MgCd2ZnTe2Se2 (space group P1, No. 1); MACE-MPA-0 (machine-learned potential); average volume per atom: 30.8 Å3/atom
Sb2Se3 (space group Pnma, No. 62), isolated sheet, 1-layer-thick film; PBE+D3(BJ); CBM depth below vacuum: 4.36 eV; vs measured: Sb2Se3 (Pnma): electron affinity = 4.15 eV
VWN2 (space group Imm2, No. 44), (100) face, 8.4-Å-thick slab; r²SCAN; electron work function: 4.58 eV
PtSe2, isolated sheet; PBE; CBM depth below vacuum: 4.35 eV
TiAl3O6 (space group R3, No. 146); PBEsol; average volume per atom: 9.1 Å3/atom
Mo4S3TeSe4 (space group Pm); rev-vdW-DF2; calculated energy gap: 0.66 eV
brookite TiO2 (space group Pbca, No. 61), (010) face, 9.2-Å-thick slab; PBEsol; mean NN distance: 1.842 angstrom; z_max − z_min of the slab's atomic positions: 8.786 angstrom; shortest interatomic distance: 1.779 angstrom
InGaSeTe (space group R3m, No. 160), lead-on-gallium substitution (Pb_Ga), 14.3% Pb-doped; r2SCAN+D3(BJ); lattice parameter along the a axis: 4.127 angstrom; lattice constant c: 24.67 angstrom; average nearest-neighbor distance at the 4-coordinate dopant site: 2.979 angstrom; relative change in volume per atom: 1.868 %